Calculated properties

With BEEF-vdW, we obtain for SSeW (R3m) ((0001)-plane biaxial strain: +1.5%) a lowest zone-center optical phonon frequency (negative if imaginary) of 192.4 1/cm.
Calculations on AgC2Rb (P4/mmm) with DFT (LDA) yield a cell volume per atom of 24.5 Å³ per atom.
Calculations on AgCoLaSi2 (F222) with SevenNet-0 (machine-learned potential) yield a cell volume per atom of 18.3 Å³ per atom.
With DFT-PBEsol, we obtain for AuPd (P3m1) a cell volume per atom of 15.8 Å³ per atom.